{"compound": "Sr₃Mg₅AlSb₆", "space_group": "P31m", "system": "middle pair", "method": "HSE06", "remark": "doubtful", "net spin magnetic moment per cell [μ_B]": 0.000}
{"compound": "Mg3SSeTe", "space_group": "P3m1", "system": "neutral Mg vacancy (next to 1 Se and 3 Te), 54-atom cell", "method": "PBE", "remark": "doubtful", "net spin magnetic moment per cell [μ_B]": 0.496, "largest local magnetic moment (spin contribution) [μ_B]": 0.074}
{"compound": "AlIn2Ga2P5", "space_group": "I-4m2", "system": "Ge substituting for P (next to 4 In), 1 in 25", "method": "r2SCAN", "remark": "doubtful", "net spin magnetic moment per cell [μ_B]": 0.500, "largest local magnetic moment (spin contribution) [μ_B]": 0.070}
{"compound": "SnSSe", "space_group": "P3m1", "system": "P substituting for S (site 2 of 3), 1 in 12", "method": "r2SCAN+D3(BJ)", "remark": "doubtful", "net spin magnetic moment per cell [μ_B]": 1, "largest local magnetic moment (spin contribution) [μ_B]": 0.358}
{"compound": "Li₈HfO₆", "space_group": "R-3", "system": "N_O center, doped with 16.7% nitrogen", "method": "PBEsol", "net spin magnetic moment per cell [μ_B]": 1, "largest local magnetic moment (spin contribution) [μ_B]": 0.502}
{"compound": "Ta₃VO₁₀", "space_group": "Pm", "system": "N_O center (site 10 of 10), doped with 2.5% nitrogen", "method": "r2SCAN", "net spin magnetic moment per cell [μ_B]": 1, "largest local magnetic moment (spin contribution) [μ_B]": 0.612}
{"compound": "CoNiAl₃", "space_group": "R3m", "system": "Zn_Ni center, doped with 25% zinc", "method": "PBEsol", "remark": "doubtful", "net spin magnetic moment per cell [μ_B]": 3.834}
{"compound": "graphite (C)", "space_group": "P63/mmc", "system": "neutral O interstitial, 36-atom cell", "method": "vdW-DF-cx", "remark": "doubtful", "net spin magnetic moment per cell [μ_B]": 0.133, "largest local magnetic moment (spin contribution) [μ_B]": 0.030}
{"compound": "ordered W₀.₇₅Mo₀.₂₅SeTe", "space_group": "Pmm2", "system": "Bi_Te center (next to 1 Mo and 2 W), doped with 25% bismuth", "method": "AM05", "remark": "doubtful", "net spin magnetic moment per cell [μ_B]": 0.099, "largest local magnetic moment (spin contribution) [μ_B]": 0.038}
{"compound": "ordered SnSe₁.₅S₀.₅", "system": "Ga_Sn center (next to 6 Se) in a sheet, 1/12 substitution", "method": "PBEsol", "remark": "doubtful", "net spin magnetic moment per cell [μ_B]": 0.999}
{"compound": "ordered Mg₀.₅Zn₀.₅O", "space_group": "P3m1", "system": "Mn_Zn center (site 3 of 3), doped with 11.1% manganese", "method": "r2SCAN", "net spin magnetic moment per cell [μ_B]": 5, "largest local magnetic moment (spin contribution) [μ_B]": 3.959}
{"compound": "ordered Al₀.₂₅In₀.₇₅N", "space_group": "P-43m", "system": "Fe_Al center, 1/4 substitution", "method": "PBEsol", "net spin magnetic moment per cell [μ_B]": 4.926, "largest local magnetic moment (spin contribution) [μ_B]": 3.325}
{"compound": "ordered Mg₀.₂₅Cd₀.₂₅Zn₀.₅O", "space_group": "Pm", "system": "P_O center (next to 1 Cd, 2 Mg and 1 Zn), 1/16 substitution", "method": "AM05", "net spin magnetic moment per cell [μ_B]": 1, "largest local magnetic moment (spin contribution) [μ_B]": 0.391}
{"compound": "ordered In₀.₂₅Ga₀.₇₅Se", "space_group": "P3m1", "system": "Zn_In center, 1/4 substitution", "method": "PBE+D3", "remark": "doubtful", "net spin magnetic moment per cell [μ_B]": 0.150, "largest local magnetic moment (spin contribution) [μ_B]": 0.007}
{"compound": "K₂MnS₂", "space_group": "Ibam", "system": "As_S center, doped with 12.5% arsenic", "method": "r2SCAN", "remark": "not the ground state", "net spin magnetic moment per cell [μ_B]": 19, "largest local magnetic moment (spin contribution) [μ_B]": 4.196}
{"compound": "ZnO", "space_group": "I4/mmm", "system": "neutral Zn vacancy, under -0.8% of biaxial strain in the (001) plane, 32-atom cell", "method": "r2SCAN", "net spin magnetic moment per cell [μ_B]": 1.908, "largest local magnetic moment (spin contribution) [μ_B]": 0.128}
{"compound": "cubic perovskite CsCdF₃", "system": "neutral V_Cd center, 35 atoms per supercell", "method": "LAK", "net spin magnetic moment per cell [μ_B]": 2, "largest local magnetic moment (spin contribution) [μ_B]": 0.119}
{"compound": "Al₆PAs₅", "space_group": "P3m1", "system": "neutral V_As center (site 1 of 5), 36 atoms per supercell", "method": "LDA", "remark": "doubtful", "net spin magnetic moment per cell [μ_B]": 0.250, "largest local magnetic moment (spin contribution) [μ_B]": 0.018}
{"compound": "Si9Ge3N16", "space_group": "P1", "system": "C substituting for N (site 3 of 16), 1 in 16", "method": "PBE", "net spin magnetic moment per cell [μ_B]": 1, "largest local magnetic moment (spin contribution) [μ_B]": 0.551}
{"compound": "wurtzite AlN", "space_group": "P63mc", "system": "neutral N interstitial, 36-atom cell", "method": "PBEsol", "net spin magnetic moment per cell [μ_B]": 1, "largest local magnetic moment (spin contribution) [μ_B]": 0.280}
{"compound": "ordered YTa₀.₅Nb₀.₅O₄", "space_group": "C2", "system": "neutral V_Y center (site 1 of 2), 24 atoms per supercell", "method": "PBE", "remark": "doubtful: the moment doesn't fit the electron count, so bands are partly filled on this k-mesh", "net spin magnetic moment per cell [μ_B]": 1.681, "largest local magnetic moment (spin contribution) [μ_B]": 0.189}
{"compound": "CaCN₂", "space_group": "C2/m", "system": "neutral V_Ca center, biaxially strained by -0.5% in the (0001) plane, cell of 32 atoms", "method": "PBEsol", "remark": "doubtful: the moment doesn't fit the electron count, so bands are partly filled on this k-mesh", "net spin magnetic moment per cell [μ_B]": 1.482, "largest local magnetic moment (spin contribution) [μ_B]": 0.097}
{"compound": "cubic double perovskite Ba₂ZnWO₆", "system": "neutral W_Zn center, 40 atoms per supercell", "method": "LAK", "net spin magnetic moment per cell [μ_B]": 2, "largest local magnetic moment (spin contribution) [μ_B]": 1.683}
{"compound": "GaAlO₃", "space_group": "Cm", "system": "Ti_Al center (6-fold site), 1/6 substitution", "method": "PBEsol", "net spin magnetic moment per cell [μ_B]": 0.944, "largest local magnetic moment (spin contribution) [μ_B]": 0.803}